When an O atom (neighbours Ga at 1.87 Å (which has 3 O), Zn at 1.89 Å (3 O), Zn at 1.91 Å (4 O); 2.96 Å from the defect) at an O vacancy (charge +1; the missing O was bonded to 1 Ga and 3 Zn; nearest metals Zn at 1.8 Å, Ga at 1.8 Å, Zn at 2.4 Å, Zn at 2.7 Å and Zn at 3.3 Å) in In-Ga-Zn oxide (amorphous, 1:3:6 metal atomic ratio) is calculated with HSE06 on r²SCAN geometries (remark: not checked against measurements; a learned potential made the glass; this form is never the stable one in HSE06), the ¹⁷O a_iso is -52.0 MHz, the smallest-magnitude principal component of the oxygen-17 hyperfine interaction is -42.8 MHz, the ¹⁷O hyperfine tensor eigenvalue of second-largest magnitude is -43.2 MHz and the ¹⁷O hyperfine tensor eigenvalue of greatest magnitude is -70.0 MHz.

We ran DD-PBE0 on HSE06 geometries on substitutional Ge on the Al site paired with the H interstitial (Ge_Al–Hᵢ) in corundum (alumina) (charge -1, spin 1/2, about C3 symmetry, nucleus: O with 4 Al at 1.88 to 1.99 Å and 1 H at 2.05 Å, 3.1 Å from the atom with the most spin, mean of 3 alike) and found that its isotropic ¹⁷O HFCC is -6.52 MHz, its ¹⁷O dipolar hyperfine coupling T (A∥ = a_iso + 2T) is -1.49 MHz, its ¹⁷O NQCC is 2.72 MHz and its spin-up minus spin-down electron count in the atom's Voronoi cell is 0.008 electrons.

When the reaction Ru(chd)(CO)3* + O* → Ru(cyclo[CH2CHCHCHCHCH])(CO)3* + OH* on Ru(0001) precovered with 7.5 O per nm² (1.59 nm² cell, chd: 1,3-cyclohexadiene) is calculated with rev-vdW-DF2 (remark: this method missed its lab check on clean surfaces' barriers), the activation energy Ea (reference: reactants adsorbed separately) is 1.57 eV.

We ran HISS on the C interstitial (Cᵢ) in m-hafnium oxide (net spin 0 μB at charge +4 and 1 μB at charge +3, in a metastable form at charge +4) (remark: one charge is never the lowest (negative U); this method missed its lab check) and found that its ε(4+/3+) − Ev is 2.99 eV and its Ec − ε(4+/3+) is 3.59 eV.

We ran PBEsol on HSE06 geometries on a vacancy of O next to a vacancy of Si in Si2N2O [Cmc21] (charge -3, spin 1/2, about C1 symmetry, nucleus: N with 3 Si at 1.72 to 1.76 Å, 1.76 Å from the atom with the most spin) and found that its ¹⁴N isotropic hyperfine coupling constant is 30.0 MHz, its nitrogen-14 anisotropic hyperfine parameter (A∥ − a)/2 is 4.30 MHz, its ¹⁴N NQCC is -1.95 MHz and its spin-up minus spin-down electron count in the atom's Voronoi cell is 0.090 electrons.

We ran r²SCAN+rVV10 on one H2 molecule in amorphous phase of AlN (at one cell's lowest site, centred 2.04 Å from the nearest atom of the undisturbed glass, closest contact H to N 2.19 Å, at rest) (remark: a learned potential made the glass; bonds of the glass change; for the intact gas, which may also react with the glass) and found that its highest harmonic frequency of the guest (host atoms fixed) is 4110 cm^-1, its harmonic vibrational frequency of the guest's 2nd highest mode with the glass atoms frozen is 690 cm^-1, its 3rd highest guest harmonic frequency in the frozen-host approximation is 650 cm^-1, its harmonic wavenumber ν̃ of the 4th highest guest mode in a rigid glass matrix is 570 cm^-1, its harmonic wavenumber ν̃ of the 5th highest guest mode in a rigid glass matrix is 400 cm^-1 and its harmonic wavenumber ν̃ of the 6th highest guest mode in a rigid glass matrix is 370 cm^-1.

When S-doped InP (F-43m, 7.3×10²⁰ cm⁻³, 3.7% of P sites substituted) (periodic array of neutral dopants, at the undoped r2SCAN+rVV10 lattice, no spin-orbit coupling) is calculated with TASK on r²SCAN geometries (remark: not checked against measurements), the doping-induced shift of the lowest level of the split conduction band edge is -0.181 eV, the spectral weight of the lowest CBM-derived level is 86 %, the doping-induced shift of the second-lowest level of the split conduction band edge is 0.382 eV and the spectral weight of the second-lowest level formed by splitting of the conduction band edge Ec is 13 %.

We ran r²SCAN+rVV10 on a freestanding ZrO₂ membrane with (101) faces and 8 cation layers, derived from the polar oIII polymorph (Pca2_1) (polar axis c, in-plane lattice relaxed, with areas as cut, with 1 × (OH⁻ added on the positive face and H⁺ added on the negative face) per 37 Å² cell) (remark: not checked against measurements) and found that its CN_eff (cation layer 7 from the polarization's positive face) is 6.3 and its CN_eff (cation layer 8 from the polarization's positive face) is 5.1.

We ran r²SCAN on Ta on Ga's site in InGaZnO4 [P2/m] (with its cations ordered, in its lowest form at each charge) (remark: not checked against measurements) and found that its relaxation volume of the defect with charge +2, electron chemical potential at the VBM is 12.8 Å3, its relaxation volume ΔV_rel of the +2 charge state, Fermi energy at the conduction band edge is 19.1 Å3, its linear strain dependence of the formation energy under in-plane biaxial tension on (001), defect charge +2, Fermi level pinned at the valence band edge is 91 meV/% and its formation energy change per unit tensile strain under [100] uniaxial stress, q = +2, EF at the valence band maximum is 14 meV/%.

We ran transition-state theory on RPBE//r²SCAN+rVV10 on the etch step CH3Cl(g) → CH3 (on 1 Si) + Cl (on 1 Si) (CH3Cl breaking its C-Cl bond) on pristine NiSi(010) (Pnma, b < a, c) (1.13 nm² cell) (remark: not checked against measurements; a structure isn't fully relaxed; the surface is metastable, as it has a lower form) and found that its log10 of the rate per empty site in s⁻¹ for gas-phase reactant at 1 Torr crossing the barrier at 25 °C is -14.3, its log10 of the rate per empty site in s⁻¹ for gas-phase reactant at 1 Torr crossing the barrier at 250 °C is -7.2 and its log10 of the rate per empty site in s⁻¹ for gas-phase reactant at 1 Torr crossing the barrier at 600 °C is -3.2.

We ran HSE06 on r²SCAN geometries on a Zn atom (bonded to 4 O; 3.80 Å from the defect) at interstitial H (charge +1; as a hydroxyl; nearest metals Zn at 2.1 Å, Zn at 2.4 Å, In at 2.6 Å, In at 2.7 Å and Zn at 2.7 Å) in amorphous In-Zn-O with In:Zn = 1:3 (remark: such values missed their lab check; a learned potential made the glass; includes a lasting rearrangement of the glass; the sign means little, as η is near 1) and found that its QCC C_Q for Zn-67 is -17.5 MHz.

We ran optB88-vdW//rev-vdW-DF2 on *Mo(CH₂CHCH₂) + *O → *Mo(CH₂CHCH) + *OH on Mo(110) (remark: the same calculation in rev-vdW-DF2 missed its lab check) and found that its activation energy Ea (reference: reactants adsorbed separately) is 1.29 eV.

We ran r²SCAN+rVV10 on acetic acid adsorbed on α-cristobalite SiO2(101) with 4.9 F per nm² (coverage 0.61 per nm², intact) and found that its min. d(H···F), H-bond with the adsorbed molecule's O-H as the donor is 2.00 Å, its largest C-O bond length change upon adsorption is -0.014 Å, its largest O-H bond length change upon adsorption is 0.003 Å and its largest-magnitude change in C-C bond length on adsorption (signed) is -0.003 Å.

When cleavage of bromine from surface-bound SiHBr, with SiH and Br both staying adsorbed, on tetragonal WSi₂(112) terminated by silicon is calculated with r²SCAN+rVV10//rev-vdW-DF2 (remark: not checked against measurements; the surface itself rearranges), the ΔE_rxn (species adsorbed separately) is -0.38 eV.

When tetragonal (P42/nmc) ZrO₂:La,F with La at a cation-site fraction of 6.25% and F at an anion-site fraction of 3.12% (stress-free, one quasi-random Zr30La2O62F2 cell) is calculated with r²SCAN+rVV10, the crystallographic density is 6.097 g/cm3 and the ω_eff of the polar phonons is 205 cm^-1.

We ran rev-vdW-DF2 on I2 on Si-terminated tetragonal MoSi₂(112) (remark: this method missed its lab check) and found that its binding energy to the surface (negative if bound) is -1.27 eV and its formation energy relative to HI(g) and H₂(g) is -1.25 eV.

When a B substitutional paired with the Na interstitial (B_Si–Naᵢ) in diamond cubic silicon (charge 0, atom: B with 4 Si at 2.07 to 2.18 Å and 1 Na at 2.36 Å, part of the defect) is calculated with PBEsol ΔSCF on r²SCAN geometries (remark: such values missed their lab check, which had only other elements; one k-point can split like atoms by about 0.3 eV), the B 1s core-level binding energy shift relative to substitutional B on the Si site in charge state -1 is 0.65 eV.

We ran transition-state theory on rev-vdW-DF2//r²SCAN+rVV10 on MoCl5 adsorbed on a full inhibitor layer of butylamine (bound by BuNH2 → C4H10N* + ½ H2; 6.1 per nm²) on W(110) (clean surface) (1.48 nm² cell) (remark: not checked against measurements; each molecule is taken to wait as the bound ion; the adsorbed precursor is ionized, so this holds only at about one per cell; with estimated vibrations) and found that its Arrhenius activation energy of molecular desorption at 400 °C is 1.17 eV, its log10 of the molecular desorption rate constant in s⁻¹ at 250 °C is 5.6, its log10 of the molecular desorption rate constant in s⁻¹ at 400 °C is 8.1 and its log10 of the molecular desorption rate constant in s⁻¹ at 550 °C is 9.7.

We ran HSE06 + a hydrogenic model with r²SCAN's band mass on substitutional Hf on the In site (Hf_In) in zinc-blende indium arsenide (remark: spin-orbit coupling matters here, and is left out; less sure for a partly filled d or f shell; this method missed its lab check) and found that its ε(+/0) − Ev is 0.43 eV and its Ec − ε(+/0) is 0.00 eV.

We ran ωB97M-V/SMD//B3LYP-D4 on the aqueous cleavage of the Si-N bond of Si(OH)3-NHSiH3 (a cluster model of silicon nitride) by HF2⁻ with NH4⁺ (3 further explicit waters, etchant at 1 mol/L, its parts already together, associative path) (remark: this method missed its lab check; ωB97M-V's Si-N barriers are far below those from measured etch rates) and found that its Gibbs free energy barrier at 25 °C (largest rise from the reactants or any preceding minimum) is 47.5 kJ mol⁻¹ and its decadic logarithm of the Eyring–Polanyi rate per bond in s⁻¹ at 25 °C with the pre-formed etchant complex at 1 mol dm⁻³ is 4.5.

We ran HSE06+rVV10 on r²SCAN+rVV10 geometries on single Sb atom on freestanding pristine monolayer GaS (remark: the same calculation in r2SCAN+rVV10 missed its lab check) and found that its Eb at the lowest-energy site, relative to the free atom (positive = bound) is 0.22 eV and its relative energy of the permeation transition state (reference: isolated atom) is 2.30 eV.

When P21/c Hf₀.₅Zr₀.₅O₂ with 6.25% of the cations replaced by Ce (clamped to the polar phase's (001) plane at -1% biaxial strain, in its own lowest orientation, one quasi-random Hf15Zr15Ce2O64 cell) is calculated with r²SCAN (remark: not checked against measurements), the direction-averaged clamped-strain static permittivity is 19.3, the static permittivity normal to the film at fixed strain, with its long axis along the film's normal and its twofold axis in the film's plane is 16.5, the mean high-frequency relative permittivity is 4.85, the smallest principal component of the clamped static dielectric tensor is 16.2, the intermediate principal static κ at fixed strain is 20.4 and the maximum principal value of the clamped static dielectric tensor (constant strain) is 21.2.

When the isolated neutral Be–Y diatomic system (lowest electronic state found, relative to the separate atoms) is calculated with scalar-relativistic LDA (remark: not checked against measurements), the E_int at R = 0.1 Å is 10726.0 eV, the E_int at R = 0.125 Å is 7406.7 eV, the E_int at R = 0.15 Å is 5350.8 eV, the E_int at R = 0.2 Å is 3097.1 eV, the E_int at R = 0.25 Å is 1997.9 eV and the E_int at R = 0.3 Å is 1379.0 eV.

We ran one-shot HSE06 on r²SCAN+rVV10 orbitals and geometries on a freestanding Hf₀.₅Zr₀.₅O₂ membrane with (001) faces and 6 cation layers, derived from the polar oIII polymorph (Pca2_1) (polar axis c, Hf and Zr in alternate planes, at -1.5% biaxial strain, with 1 × (OH⁻ added on the positive face and H⁺ added on the negative face) per 26 Å² cell) (remark: not checked against measurements; sensitive to the arrangement of H; the k-mesh can miss a band edge) and found that its ionisation energy EI on the P+ side is 7.05 eV, its IE of the P⁻ face is 7.49 eV, its EA (positive polar face) is 2.26 eV, its electron affinity of the negative polar surface is 2.70 eV and its computed electronic band gap (counting any surface states) is 4.78 eV.

We ran r²SCAN on Al-doped Si₃Ge (P-4m2, 1.5×10²¹ cm⁻³, 4.17% of Si sites substituted) (ordered alloy, periodic array of neutral dopants, site beside 2 Si and 2 Ge, at the undoped r2SCAN lattice, site symmetry mm2, no spin-orbit coupling) (remark: not checked against measurements; another form is close in energy, and other methods may prefer it) and found that its energy of the conduction valley at 0.33 of the way from Γ to Z relative to the band edge (undoped host) is 0.189 eV and its change on doping in the energy of the conduction valley at 0.33 of the way from Γ to Z relative to the band edge is 0.006 eV.

When one Cu atom on a free-standing pristine ZrS₂ monolayer with the octahedral 1T structure is calculated with r²SCAN+rVV10 (remark: this method missed its lab check), the Eb at the lowest-energy site, relative to the free atom (positive = bound) is 3.25 eV and the energy at the most stable site relative to bulk Cu is 0.88 eV.

When RhCl₂(ads) on Rh(111) is calculated with optB88-vdW//rev-vdW-DF2 (remark: the same calculation in rev-vdW-DF2 missed its lab check), the E_form (ref. Rh(s), HCl(g), H₂(g)) is -1.37 eV.

When the etch step *PtF5 + *F → PtF6(g) (the Pt is an adatom, and takes F from the terrace) on F-covered Pt(111) (0.9 F atoms per nm² on the terrace) (1.07 nm² cell) is calculated with r²SCAN+rVV10 (remark: not checked against measurements; a higher saddle may lie on the way; a lower path may exist; its electronic state is in doubt; other bonds change too; the open-shell product is less sure), the highest overall barrier between any state and a later state, with the desorption step counted is 4.03 eV.

We ran scalar-relativistic LDA on the isolated neutral B–Sc diatomic system (lowest electronic state found, classical scattering by the repulsive part of the potential, by centre-of-mass energy) (remark: not checked against measurements) and found that its momentum-transport cross section for collisions at 100 eV is 1.85 Å², its momentum-transport cross section for collisions at 300 eV is 1.01 Å², its momentum-transport cross section for collisions at 1000 eV is 0.412 Å² and its momentum-transport cross section for collisions at 3000 eV is 0.159 Å².

When interstitial O (Oᵢ) diffusion in zirconium (Zr) [P6₃/mmc, #194] (at the highest saddle for diffusion in three dimensions, O next to 3 Zr) is calculated with r²SCAN, the QTAIM atomic charge q(O) is -1.42 e and the Bader atomic volume of oxygen is 11.7 Å3.

We ran HSE on the Al interstitial (Alᵢ) in arsenic triselenide (As₂Se₃) [C2/m, #12] (remark: this charge state isn't settled) and found that its shortest Al–Se bond length, q = +3 is 2.53 Å and its shortest Al–Se bond length, q = +1 is 2.38 Å.

When Ca₃Hf₂O₇ in the Ruddlesden-Popper structure (stress-free, space group Cmc21) is calculated with r²SCAN+rVV10 (remark: not checked against measurements), the proportion of the valence band edge derived from oxygen states is 0.94, the Hf-projected weight of the conduction band edge is 0.77, the Ca-projected weight of the conduction band edge is 0.16 and the O-projected weight of the conduction band edge is 0.07.